First-principles data

| compound | space group | functional | result |
|---|---|---|---|
| YCu2O4 | I41/a | DFT-r2SCAN | ab-plane effective electron mass 1.3 m₀; c-axis electron effective mass 0.94 m₀ |
| Mg2CoH4 | Cmcm | DFT-r2SCAN | c-axis electron effective mass 0.42 m₀; electron effective mass along b 1.3 m₀; electron mass parallel to the a-axis 1.7 m₀ |
| LiLuMnO3 | Cmcm | r2SCAN+U | c-axis electron effective mass 0.42 m₀; electron mass parallel to the a-axis 0.50 m₀; electron effective mass along b 0.63 m₀ |
| Li3Sm2TmSe6 | C2/m | DFT-r2SCAN | electron effective mass along b 0.42 m₀; electron mass parallel to the a-axis 0.42 m₀; effective electron mass along c* 0.53 m₀ |
| Li2PbPaCl8 | P-1 | r2SCAN+rVV10 | electron m* at 12° relative to [01−1] 25 m₀; m_n* at 15° to the bc-plane normal 46 m₀ |
| TiSiTe3 | R-3 | r2SCAN+rVV10 | ab-plane effective electron mass 2.2 m₀; c-axis electron effective mass 16 m₀ |
| ordered CuIn0.75Al0.25Se2 | P1 | DFT-r2SCAN | m_e* at 19° from b 0.076 m₀; effective mass of electrons in the plane perpendicular to that direction 0.075 m₀ |
| LaGaTeO6 | P-31c | DFT-r2SCAN | ab-plane effective electron mass 0.57 m₀; c-axis electron effective mass 0.75 m₀ |